With PBEsol, we obtain for α-molybdic anhydride (remark: doubtful: it includes the strain energy of another functional's geometry) a total energy with respect to the Cmcm structure of -21.87 meV atom⁻¹.
With PBEsol, we obtain for SbY3O6 (No. 146) a formation energy from the elements of -3.03 eV/atom.
With r2SCAN, we obtain for Ta4VCN4 (No. 8) a minimum first-shell distance around C of 2.177 angstrom and a maximum first-shell C–neighbour separation r_max of 2.240 angstrom.
With MACE-MPA-0 (machine-learned potential), we obtain for Fe4Pt (No. 139) a bulk modulus B0 of 188 GPa.
With SevenNet-0 (machine-learned potential), we obtain for CdInAlO4 (No. 160) a formation energy from the elements of -1.91 eV/atom.
With PBE, we obtain for PtCo3GeSi3 (No. 6) a lattice constant a of 5.297 angstrom, a lattice constant b of 3.257 angstrom, a cell length c of 6.028 angstrom, a volumetric mass density of 8.443 g/cm3, an average nearest-neighbour interatomic distance of 2.315 angstrom and a conventional-cell β of 90.30 deg.
Calculations on ZnTe (P63/mmc) (on the lattice of MnTe) with PBEsol yield a N(E) within ~0.2 eV of EF of 0.282 states/eV per atom and a Fermi velocity averaged over the Fermi surface of 5.152 10⁵ m/s.
With r2SCAN, we obtain for wurtzite GeC (P63mc) (started as wurtzite) an arithmetic mean of the Voigt and Reuss shear moduli of 164.1 GPa, an aggregate Young's modulus Y (VRH) of 382.2 GPa, a total energy with respect to the P3m1 structure of 3.56 meV atom⁻¹, an isotropic Poisson ratio (VRH) of 0.165 and an empirically estimated Vickers hardness of 24.77 GPa.
Calculations on Sr2HfSnO6 (No. 87) ([110] axis strained uniaxially by +2%) with SevenNet-0+D3(BJ) (machine-learned potential) (remark: without LO-TO splitting) yield a highest Γ-point phonon frequency of 767 cm-1.
With GFN1-xTB (tight binding), we obtain for W3PtS2Se6 (No. 156) (+2.25% [1-100]/[0001] shear strain) a N(E) within ~0.4 eV of EF of 0.216 states/eV per atom.
With LDA, we obtain for KLaSn2O6 (No. 123) (remark: doubtful) a directional harmonic mean hole mass ⟨1/mh*⟩⁻¹ of 1.824 m_e.
Calculations on LaF3 (Pnma) with PBE (remark: doubtful: the result may have an error that comes from the set-up or the analysis) yield a directional harmonic mean hole mass ⟨1/mh*⟩⁻¹ of 7.792 m_e.
Calculations on ScInN2 (No. 123) ([110] axis strained uniaxially by +3.6%) with PBE yield a cell volume per atom of 12.4 Å³ per atom.
With PBEsol, we obtain for CoCuNi (No. 156) a formation energy from the elements of 0.06 eV/atom.
With PW91, we obtain for TiNbVN3 (P-6m2) (P-6m2 order with 0% unlike pairs) (remark: doubtful: it includes the strain energy of another functional's geometry) a ΔE vs. P3m1 order of 7.072 meV atom⁻¹.
Calculations on LuNi5 (No. 191) (-1.2% (11-20) biaxial strain) with WC yield a magnetic moment of 0.24 μ_B/atom.
Calculations on KSnF3 (Pm-3m) with PBEsol (remark: doubtful) yield a lowest zone-centre optic mode frequency (negative when imaginary) of -191.9 cm-1, a mean high-frequency relative permittivity of 3.963 and a long-wavelength index of refraction (isotropic average) of 1.991.
Calculations on Al2NP (R3m) with PBEsol yield an arithmetic mean of the Voigt and Reuss shear moduli of 53.83 GPa, an aggregate Young's modulus Y (VRH) of 139.3 GPa, an elastic constant C11 of 180.3 GPa, an elastic constant C12 of 63.34 GPa, an elastic constant C13 of 68.59 GPa and an elastic constant C33 of 272.0 GPa.
Calculations on scheelite-type yttrium vanadate with PBEsol yield a lowest zone-centre optic mode frequency (negative when imaginary) of 148.8 cm-1, a mean high-frequency relative permittivity of 5.101, a long-wavelength index of refraction (isotropic average) of 2.259 and a birefringence Δn (ne − no) of -0.101. In experiments on YVO4 (I41/amd), the refractive index is 1.97 (at 800 nm). In experiments on YVO4 (tetragonal, I41/amd), the size of the birefringence is 0.23 (single crystal, at 589 nm).
Calculations on EuSrNb2O7 (No. 36) with PBE+U yield a lattice constant a of 4.003 angstrom, a lattice constant b of 27.34 angstrom and a cell length c of 5.818 angstrom.
Calculations on Pt2MnGa (No. 225) with PET-OMat-S (machine-learned potential) yield a lowest zone-centre optic mode frequency (negative when imaginary) of 69.08 cm-1.
Calculations on ScSbSe2Te (R3m) with PBE+D3(BJ) yield an elastic constant C33 of 60.71 GPa and an elastic constant C44 of 28.43 GPa.
With GW (G0W0 from PBE), we obtain for Mo2SeTe3 (No. 156) (-0.5% (0001) biaxial strain) a computed bandgap of 1.00 eV.
With r2SCAN, we obtain for NaVF4 (No. 14) a magnetic moment of 0.33 μ_B/atom.